Computed values

With MACE-MPA-0 (machine-learned potential), we obtain for GaOsCa2O6 (Fm-3m, No. 225) (remark: not the ground state) a lowest optical phonon frequency at Γ (imaginary shown as negative) of -221.6 cm⁻¹.
Calculations on TiZrBa2O6 (P4/mmm, No. 123) ((100) in-plane biaxial strain of +0.5%) with PET-MAD-S 1.6 (machine-learned potential) yield a lowest optical phonon frequency at Γ (imaginary shown as negative) of -298.2 cm⁻¹.
Calculations on GaH2F (P4/mmm) with PW91 yield a lowest optical phonon frequency at Γ (imaginary shown as negative) of 73.61 cm⁻¹.
Calculations on Pd5TlSe (P4/mmm) with PBEsol yield a lowest optical phonon frequency at Γ (imaginary shown as negative) of 85.42 cm⁻¹.